compound & space group & method & result & lab value \\
\hline
Cu2Au2O5 & No. 88 & r²SCAN+U & net magnetization 0.2 μB/atom & - \\
ZrSeF2 & No. 62 & r²SCAN+rVV10 & net magnetization 0.0 μB/atom & - \\
AlTiS3 & No. 2 & r²SCAN+rVV10 & average volume per atom 19 Å³/atom & - \\
HfNb2O5 & No. 14 & r²SCAN & theoretical density 8.21 g/cm³; energy above the convex hull of competing phases 33 meV atom⁻¹; cohesive energy of the solid 7.19 eV/atom; density of states at the Fermi energy 0.12 per eV per atom & - \\
Cu2SnO5 & C2/c & r²SCAN+rVV10 & net magnetization 0.0 μB/atom & - \\
SrCuO2 & No. 131 & HSE06 & theoretical energy band gap 2.4 eV & SrCuO2 (phase not stated): optical gap 1.8 eV \\
Y2Zr2O7 & Pm & r²SCAN & average volume per atom 13 Å³/atom & - \\
W2Ge & No. 11 & r²SCAN & average volume per atom 18 Å³/atom & - \\
Hf3Mn3C & No. 227 & r²SCAN & bulk modulus K 122 GPa & - \\
ScHf(CN2)2N & P1 & r²SCAN+rVV10 & average volume per atom 13 Å³/atom & - \\
BaFe2TiO6 & No. 5 & r²SCAN+U & average volume per atom 12 Å³/atom & - \\
MnTh2CN2 & No. 71 & r²SCAN & maximum magnetic moment on an individual atom 2.55 μ_B; magnetisation μ_0M 0.00 T; absolute DOS spin polarization at E_F 0.00 %; magnetic energy difference ΔE = E_other − E_FM (lowest-energy other order) -235 meV per magnetic atom & - \\
Zr2GeN4 & No. 64 & r²SCAN & formation energy per atom -1.2 eV/atom & - \\
Li3Cu3Ni2O8 & No. 166 & r²SCAN+U & theoretical energy band gap 0.8 eV & - \\
BaSiBi2 & No. 4 & r²SCAN & formation energy per atom -0.5 eV/atom & - \\
LaZnSiSb & No. 44 & r²SCAN+rVV10 & average volume per atom 24 Å³/atom & - \\
Ta2NbMn3 & No. 164 & r²SCAN & theoretical density 12.12 g/cm³; energy above the convex hull of competing phases 18 meV atom⁻¹; cohesive energy of the solid 5.42 eV/atom; density of states at the Fermi energy 0.24 per eV per atom & - \\
Mg2MnAl2V3O2(PO4)4(OH)F & Pm & r²SCAN+U & theoretical E_g^dir 0.92 eV & - \\
Sn2GeAs4 & No. 112 & r²SCAN+rVV10 & theoretical energy band gap 0.6 eV & - \\
La2SbO5 & No. 2 & r²SCAN+rVV10 & theoretical E_g^dir 3.22 eV & - \\
PaOs3B & No. 221 & r²SCAN & average volume per atom 15 Å³/atom & - \\
TlPd2TiO5 & No. 74 & r²SCAN & average volume per atom 13 Å³/atom & - \\
Nd2Zr3N3 & No. 11 & r²SCAN & formation energy per atom -1.4 eV/atom & - \\
InSnSiSb & No. 160 & r²SCAN+rVV10 & net magnetization 0.0 μB/atom & - \\
NiSb3O6 & P1 & r²SCAN+U+rVV10 & average volume per atom 14 Å³/atom & - \\
CuC & No. 64 & r²SCAN+rVV10 & average volume per atom 13 Å³/atom & - \\
Sr3FeSbO7 & No. 107 & r²SCAN+U & average volume per atom 14 Å³/atom & - \\
HfTi2O6 & No. 14 & r²SCAN+rVV10 & average volume per atom 11 Å³/atom & - \\
Cu2PdGeO5 & No. 10 & r²SCAN & maximum magnetic moment on an individual atom 0.61 μ_B; magnetic energy difference ΔE = E_other − E_FM (lowest-energy other order) -34 meV per magnetic atom & - \\
Ga2WN4 & No. 31 & r²SCAN & formation energy per atom -0.4 eV/atom & - \\
CrMoF7 & No. 1 & r²SCAN+U+rVV10 & average volume per atom 13 Å³/atom & - \\
NiPd2 & No. 62 & r²SCAN & maximum magnetic moment on an individual atom 1.15 μ_B; magnetisation μ_0M 0.46 T; absolute DOS spin polarization at E_F 63 %; magnetic energy difference ΔE = E_other − E_FM (lowest-energy other order) 35 meV per magnetic atom & - \\